First-principles data

Calculations on In₂PAs (space group P-4m2) ((001) plane strained biaxially by +1.5%) with DFT-PBE yield an atomic volume of 28.3 A^3/atom.